Simulation summary

Q: What does r2SCAN meta-GGA give for MgZnO2 (Pmc21) with In on 12.5% of the Zn sites (2.6×10²¹ cm⁻³) (ordered alloy, periodic array of neutral dopants, at the undoped r2SCAN lattice, site symmetry m) (remark: not checked against measurements)?
A: The mean nearest-neighbor distance of In is 2.096 Å, the shortest nearest-neighbor distance of In is 2.086 Å, the longest nearest-neighbor distance of In is 2.112 Å, the displacement of In from the lattice site is 0.04 Å and the mean nearest-neighbor distance of the replaced atom in the undoped host is 1.982 Å.

Task: estimate the DD-PBE0 on HSE06 geometries result for a pair made of interstitial H and substitutional Nb on the Zr site in baddeleyite (zirconia) (charge +1, spin 1/2, about C1 symmetry, nucleus: Zr with 7 O at 2.05 to 2.28 Å, 3.43 Å from the atom with the most spin).
Answer: net spin on the atom (in its Voronoi cell) 0.005 electrons

Task: estimate the r2SCAN+rVV10 result for wurtzite ZnO with Ca on 25% of the cation sites ((0001) film at +3% biaxial strain, one quasi-random Zn36Ca12O48 cell, single domain).
Answer: clamped-ion piezoelectric constant e33 -0.41 C/m², internal-strain part of the piezoelectric constant e33 2.50 C/m² and clamped-ion elastic constant C33 226 GPa

Task: estimate the RPBE//r2SCAN+rVV10 result for the etch step (*GeH)(*Si)2Si(OH) + HF(g) → (*GeH)(*Si)2SiF + H2O(g) (HF replacing OH) on dimerized Si$_{0.5}$Ge$_{0.5}$(100) with OH at the Si end and H at the Ge end of each dimer, on alternating sides of the row (initial d(Si–O) = 1.66 Å, d(Si–Si) = 2.35 and 2.36 Å, d(Si–Ge) = 2.47 Å at the reacting Si, 1.66 Å bond cleaved, 1.22 nm² supercell) (remark: r2SCAN+rVV10 missed its lab check on barriers; one random arrangement of the alloy).
Answer: activation barrier (from the adsorbed state) 1.13 eV, transition-state energy (relative to the separated reactants) 0.78 eV and reverse barrier (from the adsorbed products) 1.20 eV